DFT results

InTe3 (Cmcm) by r2SCAN+rVV10 → real permittivity ε′ at 633 nm -8.5, optical dielectric constant (imaginary part, 633 nm) 22
HoNi2B2C (No. 139) by r2SCAN → real permittivity ε′ at 633 nm 1.8, optical dielectric constant (imaginary part, 633 nm) 18
Mg2PtSi2 (No. 12) by r2SCAN → real permittivity ε′ at 633 nm 5.1, optical dielectric constant (imaginary part, 633 nm) 16
Sc5Pd4Ge6 (No. 71) by r2SCAN → real permittivity ε′ at 633 nm 8.9, optical dielectric constant (imaginary part, 633 nm) 23
La2Zn4Al3Sn (P-4m2) by r2SCAN → real permittivity ε′ at 633 nm -2.6, optical dielectric constant (imaginary part, 633 nm) 29
ZrNi4Zn (F-43m) by r2SCAN → real permittivity ε′ at 633 nm -8.2, optical dielectric constant (imaginary part, 633 nm) 19
YNiPt (No. 74) by r2SCAN → real permittivity ε′ at 633 nm -1.3, optical dielectric constant (imaginary part, 633 nm) 30
Y4PdAl12 (No. 229) by r2SCAN → real permittivity ε′ at 633 nm 0.61, optical dielectric constant (imaginary part, 633 nm) 25
AgBiTe2 (No. 166) by r2SCAN+rVV10 → real permittivity ε′ at 633 nm 12, optical dielectric constant (imaginary part, 633 nm) 92
LaC (No. 12) by r2SCAN+rVV10 → real permittivity ε′ at 633 nm -3.3, optical dielectric constant (imaginary part, 633 nm) 7.8
Y3Mg3Au2Al (No. 189) by r2SCAN → real permittivity ε′ at 633 nm -9.0, optical dielectric constant (imaginary part, 633 nm) 20
TiCuZn (No. 187) by r2SCAN → real permittivity ε′ at 633 nm -11, optical dielectric constant (imaginary part, 633 nm) 21
SrCu6Ge2 (No. 123) by r2SCAN → real permittivity ε′ at 633 nm -9.0, optical dielectric constant (imaginary part, 633 nm) 17
ZrNb3 (Cmcm) by r2SCAN → real permittivity ε′ at 633 nm -7.5, optical dielectric constant (imaginary part, 633 nm) 15
CaY4Rh5 (No. 123) by r2SCAN → real permittivity ε′ at 633 nm -5.3, optical dielectric constant (imaginary part, 633 nm) 8.9
Ba2Au2Sb (C2/m) by r2SCAN+rVV10 → real permittivity ε′ at 633 nm 6.0, optical dielectric constant (imaginary part, 633 nm) 12
Cu3Ir3S8 (No. 166) by r2SCAN → real permittivity ε′ at 633 nm 7.1, optical dielectric constant (imaginary part, 633 nm) 7.2
Pt2AuAl4 (No. 12) by r2SCAN → real permittivity ε′ at 633 nm -7.4, optical dielectric constant (imaginary part, 633 nm) 9.6
La5Te5S (No. 12) by r2SCAN+rVV10 → real permittivity ε′ at 633 nm 5.6, optical dielectric constant (imaginary part, 633 nm) 2.3
Nb14S5 (Pnma) by r2SCAN → real permittivity ε′ at 633 nm -1.7, optical dielectric constant (imaginary part, 633 nm) 28
Sr2Ag4Zn3Al (No. 115) by r2SCAN → real permittivity ε′ at 633 nm -18, optical dielectric constant (imaginary part, 633 nm) 11
MgZn3Al2 (No. 15) by r2SCAN → real permittivity ε′ at 633 nm -28, optical dielectric constant (imaginary part, 633 nm) 23
NbRhIrCu (No. 216) by r2SCAN → real permittivity ε′ at 633 nm 9.5, optical dielectric constant (imaginary part, 633 nm) 28
Sr2Pd5Ag5 (Pmmm) by r2SCAN → real permittivity ε′ at 633 nm -4.1, optical dielectric constant (imaginary part, 633 nm) 17